First-principles data

tetragonal VPt$_{12}$Pd$_3$ in P4/mmm, no. 123, substitutional Au on the Pt site (site 3 of 5), 4.17% Au doping by DFT-r2SCAN => density of states N(E) averaged over approximately E$_F$ ± 0.4 eV 1.288 states/eV per atom
Cs2IrF6 in Fm-3m, neutral Cs vacancy, 36-atom cell by DFT-PBEsol => density of states N(E) averaged over approximately E$_F$ ± 0.4 eV 0.554 states/eV per atom, DOS spin polarization near E$_F$ -73.11 %, total spin magnetic moment of the cell 5 Bohr magnetons, maximum atom-resolved spin moment 0.670 Bohr magnetons
tetragonal Zr$_3$Cu$_5$ in P4/mmm, no. 123 by DFT-PBEsol => density of states N(E) averaged over approximately E$_F$ ± 0.4 eV 0.650 states/eV per atom
tetragonal ZrW$_4$O$_{12}$ in I4/mmm, no. 139, substitutional Ta on the W site, 1 out of 8 by DFT-HSE06 => density of states N(E) averaged over approximately E$_F$ ± 0.4 eV 0.165 states/eV per atom
FeAl6 in Cmcm, Ga substituting for Fe, 1 in 4 by DFT-PBEsol => density of states N(E) averaged over approximately E$_F$ ± 0.4 eV 0.439 states/eV per atom
rhombohedral Ga$_2$B$_5$N$_6$P in R3m, no. 160 by MS-PBEl => density of states N(E) averaged over approximately E$_F$ ± 0.4 eV 0.032 states/eV per atom
monoclinic YAuBi$_2$ in C2/m, no. 12, neutral Bi vacancy defect (12-fold site), 32-atom supercell by DFT-HSE06 => density of states N(E) averaged over approximately E$_F$ ± 0.4 eV 0.318 states/eV per atom
hexagonal Ru$_7$Co$_3$ in P$\bar{6}$m2, no. 187, substitutional Mn on the Co site (site 1 of 2), 16.7% Mn doping by DFT-PBEsol => density of states N(E) averaged over approximately E$_F$ ± 0.4 eV 1.000 states/eV per atom, DOS spin polarization near E$_F$ -4.00 %, maximum atom-resolved spin moment 1.194 Bohr magnetons
Li4Ba3Bi4 in C2/m, neutral Ba interstitial, 33-atom cell by DFT-r2SCAN => density of states N(E) averaged over approximately E$_F$ ± 0.4 eV 0.091 states/eV per atom
tetragonal Nb$_3$Si$_2$ in P4/mbm, no. 127, substitutional Bi on the Si site, 1 out of 12 by r2SCAN-L => density of states N(E) averaged over approximately E$_F$ ± 0.4 eV 0.593 states/eV per atom
monoclinic Mo$_3$VS$_4$Te$_4$ in Pm, no. 6, substitutional Cl on the Te site (site 3 of 4), 1 out of 8 by rVV10 => density of states N(E) averaged over approximately E$_F$ ± 0.4 eV 0.540 states/eV per atom
cubic TiAl$_7$ in Fm$\bar{3}$m, no. 225 by TASK => density of states N(E) averaged over approximately E$_F$ ± 0.4 eV 0.509 states/eV per atom
LaPtCu4 in F-43m, neutral Cu vacancy, 24-atom cell by DFT-PBEsol => density of states N(E) averaged over approximately E$_F$ ± 0.4 eV 0.444 states/eV per atom
tetragonal CaFeIrP$_2$ in I$\bar{4}$m2, no. 119, substitutional Sb on the P site, 1 out of 10 by r2SCAN+SOC => density of states N(E) averaged over approximately E$_F$ ± 0.4 eV 0.409 states/eV per atom
tetragonal FePd$_2$Au in P4/mmm, no. 123 by DFT-r2SCAN => density of states N(E) averaged over approximately E$_F$ ± 0.4 eV 0.601 states/eV per atom, DOS spin polarization near E$_F$ -57.63 %, maximum atom-resolved spin moment 3.306 Bohr magnetons
tetragonal La$_2$Pt$_3$NiAl$_4$ in P$\bar{4}$m2, no. 115 by DFT-r2SCAN => density of states N(E) averaged over approximately E$_F$ ± 0.4 eV 0.695 states/eV per atom
trigonal HfZrCN in P3m1, no. 156, substitutional P on the C site (site 1 of 3), 16.7% P doping by HISS+SOC => density of states N(E) averaged over approximately E$_F$ ± 0.4 eV 0.190 states/eV per atom
ZrTi3Ru2 in P4/mmm, W substituting for Ti (13-fold site), 1 in 12 by DFT-HSE06 => density of states N(E) averaged over approximately E$_F$ ± 0.4 eV 0.519 states/eV per atom
orthorhombic Ba$_4$Ru$_3$O$_{10}$ in Cmce, no. 64, substitutional In on the Ru site (site 1 of 2), 1 out of 6 by r2SCAN+rVV10 => density of states N(E) averaged over approximately E$_F$ ± 0.4 eV 0.241 states/eV per atom, DOS spin polarization near E$_F$ -65.83 %, total spin magnetic moment of the cell 8.994 Bohr magnetons, maximum atom-resolved spin moment 1.450 Bohr magnetons
Ti3SiGe2 in P63/mmc, Ta substituting for Ti (next to 6 Ge), 1 in 18 by DFT-HSE06 => density of states N(E) averaged over approximately E$_F$ ± 0.4 eV 0.272 states/eV per atom
theta-TaN, substitutional Al on the Ta site, 1 out of 18 by DFT-PBEsol => density of states N(E) averaged over approximately E$_F$ ± 0.4 eV 0.267 states/eV per atom
hexagonal CaYPd$_4$Ga$_2$ in P$\bar{6}$m2, no. 187, neutral Ca vacancy defect, 32-atom supercell by MN12-SX => density of states N(E) averaged over approximately E$_F$ ± 0.4 eV 0.378 states/eV per atom
orthorhombic Ba$_2$Au$_3$Zn$_4$Sn in C222, no. 21 by rMS-RPBEl => density of states N(E) averaged over approximately E$_F$ ± 0.4 eV 0.489 states/eV per atom
orthorhombic VRh$_2$ in Fmmm, no. 69 by DFT-HSE06 => density of states N(E) averaged over approximately E$_F$ ± 0.4 eV 0.835 states/eV per atom
tetragonal CoCu$_6$Al in P4/mmm, no. 123, neutral Co vacancy defect, 32-atom supercell by DFT-PBEsol => density of states N(E) averaged over approximately E$_F$ ± 0.4 eV 0.491 states/eV per atom, DOS spin polarization near E$_F$ -4.60 %, maximum atom-resolved spin moment 1.342 Bohr magnetons
monoclinic Al$_2$In$_4$N$_4$SbP in Cm, no. 8 by DFT-HSE06 => density of states N(E) averaged over approximately E$_F$ ± 0.4 eV 0.033 states/eV per atom, frequency of the highest optical mode at Γ in the computed cell 687.9 1/cm, alloy formation enthalpy from the Imm2 parent compounds AlIn$_2$N$_2$P and AlIn$_2$N$_2$Sb 16.12 meV/atom
tetragonal LaCo$_2$BP in I4mm, no. 107, neutral B antisite on the P site, 25-atom supercell by SCAN => density of states N(E) averaged over approximately E$_F$ ± 0.4 eV 0.548 states/eV per atom
orthorhombic Y$_3$Rh$_2$ZnAu$_2$ in Ama2, no. 40 by DFT-r2SCAN => density of states N(E) averaged over approximately E$_F$ ± 0.4 eV 0.558 states/eV per atom, alloy formation enthalpy from the P$\bar{6}$2m parent compounds Y$_3$Rh$_2$Au$_3$ and Y$_3$Rh$_2$Zn$_3$ -19.90 meV/atom
Ta5W5Mo2 in C2/m, neutral Ta vacancy (next to 2 Mo, 6 Ta and 6 W), 36-atom cell by r2SCAN-L => density of states N(E) averaged over approximately E$_F$ ± 0.4 eV 0.659 states/eV per atom
orthorhombic Ca$_5$Pd$_2$Ge in Fmmm, no. 69, neutral Ca antisite on the Pd site (site 2 of 2), 32-atom supercell by SCAN+rVV10 => density of states N(E) averaged over approximately E$_F$ ± 0.4 eV 0.556 states/eV per atom
orthorhombic V$_3$Pd$_6$Cu$_2$Ag in Cmmm, no. 65 by DFT-PBEsol => density of states N(E) averaged over approximately E$_F$ ± 0.4 eV 0.857 states/eV per atom, alloy formation enthalpy from the P4/mmm parent compounds VPd$_2$Ag and VPd$_2$Cu 14.24 meV/atom
trigonal Ta$_2$TiSiC$_4$ in P3m1, no. 156 by r2SCAN+SOC => density of states N(E) averaged over approximately E$_F$ ± 0.4 eV 0.369 states/eV per atom